Computed values

1. bare Ti(0001) substrate, ordered monolayer of the amine C6H7N (R-NH2 → RNH2*, R = phenyl), 3.85 molecules per square nanometre, with 2 in the computational cell: BEEF-vdW on rev-vdW-DF2 geometries (remark: not checked against measurements; r2SCAN+rVV10's magnetism here may be an artefact; not every molecule is bonded to the surface; a ring has leant over, and binds through its carbons; without spin, though the layer may be magnetic) ΔE_rxn per molecule (vs uncoated surface + gas, negative if favourable) -1.70 eV
2. wurtzite ZnO (P63mc), N on O's site next to interstitial H, net spin 1 μB at charge +3 and 0 μB at charge +2: HISS (remark: one charge is never the lowest (negative U); the pair isn't bound at some charges; such values missed their lab check) spectral width of the emission at T = 0 K (e⁻ capture, initial q = +3) 0.56 eV
3. zinc-blende SiGe (F-43m), Pd on Si's site, an ordered alloy, charge -1, spin 1/2, about C1 symmetry, nucleus: Ge with 4 Si at 2.40 Å, 5.96 Å from the atom with the most spin: PBEsol on HSE06 geometries (remark: not the lowest state that a search found; the ground state is unsure; sensitive to the k-mesh) atomic spin population (Voronoi partitioning) 0.018 electrons
4. clean (001) face of HfO₂ in the monoclinic phase, surface Hf atom (bonded to 6 O; 0.9 Å below the adsorbate-free surface's top heavy atom) beside reacted Cl2 (split into Cl (on Hf) and Cl (on O)), 0.95 nm⁻² coverage: PBEsol ΔSCF on r²SCAN+rVV10 geometries (remark: its lab check passed, but had no case like this; the surface is metastable, as it has a lower form; other products may be lower; less sure for a transition metal in a compound) E_B(Hf 4f7/2) − E_B(substrate Hf 4f7/2) -0.08 eV